Computed values

DFT-HSE06 run on α-Ge, cobalt at a substitutional site, at the measured lattice, charge -1, spin 1, about C3v symmetry, nucleus: Co with 4 Ge at 2.36 to 2.39 Å, part of the defect and with the most spin (remark: transition-metal guests' couplings missed their lab check; sensitive to the k-mesh; the orbital term is left out, and may be large) finished: isotropic ⁵⁹Co hyperfine coupling a = -75.1 MHz, axial ⁵⁹Co hyperfine coupling b (A∥ = a + 2b) = -21.6 MHz